crystal; symmetry; system; functional; remark; result
rhombohedral NiZrF₆; R-3, rhombohedral; neutral nickel-site vacancy (VNi), cell size N_atoms = 32; r2SCAN; doubtful: the result may have an error that comes from the set-up or the analysis; average outward breathing displacement of the defect's nearest neighbours 0.206 Å
CrB-type strontium monogermanide(0 0 1) surface; Cmcm, orthorhombic; 6.2 Å thin film; LDA; -; calculated band gap 0.00 eV
trigonal La₃Pd₆Zn₂Al(10-10) surface; P-3m1, trigonal; 14.7 Å thin film; HSEsol; -; calculated band gap 0.00 eV
tetragonal HfZrTi₂N₄; P4mm, tetragonal; -; MS-B86bl; -; calculated band gap 0.00 eV
monoclinic SnPb₅SeTe₃S₂; Pm, monoclinic; -; AM05; doubtful: it includes the strain energy of another functional's geometry; enthalpy of mixing ΔH_mix from the Pm end members SnPb₅SeTe₅ and SnPb₅SeS₅ 46.26 meV per atom
monoclinic Au₅Zn₂(0 0 1) surface; C2/c, monoclinic; 11.0 Å thin film; GAM; doubtful: it includes the strain energy of another functional's geometry; surface formation energy 0.87 J/m^2
RhAgTe4; P2/m; Sb substituting for Ag, 1 in 4; r2SCAN; -; electronic DOS in a window of about ±0.4 eV centered on the Fermi energy 0.378 states/eV per atom
orthorhombic Nb₃W₆TaMo₂; Immm, orthorhombic; -; LDA; -; electronic DOS in a window of about ±0.4 eV centered on the Fermi energy 0.483 states/eV per atom
orthorhombic Sr₂MgRh₄Ge₃; C222, orthorhombic; bismuth on the germanium site (BiGe) (4-fold site), 1/9 substitution; SG4; -; electronic DOS in a window of about ±0.4 eV centered on the Fermi energy 0.453 states/eV per atom
MnNi4Ge; C2/m; -; PBEsol+DMFT; -; "largest paramagnetic-state d-shell local moment at long times 3.215 μB; maximum instantaneous local moment of a d shell 3.443 μB"
orthorhombic LaLuSc₂O₆; Imm2, orthorhombic; chlorine on the oxygen site (ClO) (site 3 of 3), 1/18 substitution; r2SCAN; -; substitution energy 5.08 eV
PdNi3GeSi; P3m1; (11-20) surface, 4.0 Å film; AM05; doubtful: it includes the strain energy of another functional's geometry; surface formation energy 1.94 J/m^2
Ti₃W₄; -; film, in (0001) orientation,, ~13 Å thick ({111} of the parent cubic lattice), outermost W replaced by Re; HSE06; -; electronic DOS in a window of about ±0.2 eV centered on the Fermi energy 0.745 states/eV per atom
La2Ir4GeSi3; P-4m2; neutral Si vacancy (5-fold site), 30-atom cell, from the pure elements; HSE06; doubtful: it includes the strain energy of another functional's geometry; ΔE_f 3.92 eV
hexagonal ordered Zr₀.₅Ti₀.₅B₂(11-20) surface; P6/mmm, hexagonal; 6.2 Å thin film; SevenNet-l3i5 (machine-learned potential); -; surface formation energy 2.74 J/m^2
trigonal Sc₂ZrN₃(10-10) surface; P-3m1, trigonal; 11.0 Å thin film; MS1; -; electronic DOS in a window of about ±0.2 eV centered on the Fermi energy 0.196 states/eV per atom